Compound	Space group	System	Theory	Remark	Result
MgAl$_{2}$Se$_{4}$	Fd$\bar{3}$m, cubic	-	r²SCAN	doubtful: it includes the strain energy of another functional's geometry	formation energy -1.12 eV atom⁻¹
(100) CoPdNi surface	I4mm, tetragonal	d$_{slab}$ = 3.9 Å	PET-OMat-S (machine-learned potential)	-	specific surface energy 2.02 J/m2